DFT results

Ag₂GeS₂Se(110) surface (space group Cmc2₁, #36), 18.0 Å thin film; vdW-DF3-opt2; conduction band minimum below the vacuum level: 5.02 eV
AsCdGaS(112̄0) surface (space group R3m, #160), 16.2 Å thin film; PBEsol+D3(BJ); conduction band minimum below the vacuum level: 4.28 eV
SrZrO₃ (strontium zirconium oxide) (space group C2/c, #15), (001) surface plane, 5.5 Å thin film; DFT (r2SCAN); conduction band minimum below the vacuum level: 2.29 eV
ClHNiO(010) surface (space group R3m, #160), 8.1 Å thin film; hybrid DFT (HSE06); conduction band minimum below the vacuum level: 3.59 eV
AsCsZn(010) surface (space group C2/m, #12), 6.3 Å thin film; LDA+U; conduction band minimum below the vacuum level: 3.10 eV
KScO2 (space group P63/mmc), (11-20) surface, 4.8 Å film; DFT (r2SCAN); conduction band minimum below the vacuum level: 0.94 eV
PdSe₄Sn (space group P2/m, #10), nanosheet, 1-layer; r²SCAN+D3(BJ); conduction band minimum below the vacuum level: 5.21 eV
CsInBiH (space group P3m1), (11-20) surface, 4.8 Å film; MVS; conduction band minimum below the vacuum level: 2.26 eV
Mo2S2SeTe (space group Pm), sheet, 3 layers; HSE06+D3(BJ) (remark: doubtful); conduction band minimum below the vacuum level: 3.62 eV
CsSrBiBr6 (space group P312), (11-20) surface, 3.8 Å film; DFT (PBEsol); conduction band minimum below the vacuum level: 3.89 eV
GeLaORh(100) surface (space group P4/nmm, #129), 4.1 Å thin film; hybrid DFT (HSE06) (remark: doubtful: the k-points may have missed a band edge, or a crossing of bands); conduction band minimum below the vacuum level: 3.61 eV
CuLaS₂(112̄0) surface (space group P3m1, #156), 6.1 Å thin film; DFT (r2SCAN); conduction band minimum below the vacuum level: 2.56 eV
CSnY₂(112̄0) surface (space group P6₃/mmc, #194), 3.6 Å thin film; hybrid DFT (HSE06) (remark: doubtful); conduction band minimum below the vacuum level: 2.21 eV
SnGe3 (space group Cmcm), (001) surface, 4.2 Å film, hydrogen-capped; optB88-vdW; conduction band minimum below the vacuum level: 3.64 eV
SrNiF6 (space group R-3m), (11-20) surface, 7.1 Å film; DFT (PBEsol); conduction band minimum below the vacuum level: 7.35 eV
SiP₂ (silicon diphosphide), nanosheet; r²SCAN+D3(BJ); conduction band minimum below the vacuum level: 4.18 eV
AsP₃, lead substitutional on arsenic (Pb_As) in a sheet, 1 in every 12 substituted; r²SCAN+rVV10 (remark: doubtful); conduction band minimum below the vacuum level: 5.32 eV
CrCu₂Se₄ (space group I4̄2m, #121), nanosheet, 1-layer; r²SCAN+rVV10; conduction band minimum below the vacuum level: 4.83 eV
RbHS (rubidium hydrogen sulfide) (space group Cmcm, #63), (100) surface plane, 9.8 Å thin film; DFT (PBEsol); conduction band minimum below the vacuum level: 1.42 eV
Cl₆KRb₂Rh(112̄0) surface (space group P3̄m1, #164), 10.5 Å thin film; DFT (r2SCAN); conduction band minimum below the vacuum level: 4.19 eV
rh-indium sesquioxide(112̄0) surface, 5.5 Å thin film; HISS; conduction band minimum below the vacuum level: 5.00 eV; vs observed: In2O3 (Ia-3): electron affinity 4.3 eV
O₆RuTeTl(112̄0) surface (space group P312, #149), 10.5 Å thin film; DFT (PBEsol); conduction band minimum below the vacuum level: 5.72 eV
At₂Pb (space group R3̄m, #166), nanosheet, number of layers: 2; r²SCAN+rVV10; conduction band minimum below the vacuum level: 3.81 eV
SrAl2Te4 (space group I422), (100) surface, 4.1 Å film; DFT (r2SCAN); conduction band minimum below the vacuum level: 3.05 eV